{"compound": "Pm-3m MgAg(100) on P43212 ZnP2(001)", "method": "r2SCAN+rVV10", "remark": "this method failed a lab check: work of separation", "W_sep [J/m2]": 1.11}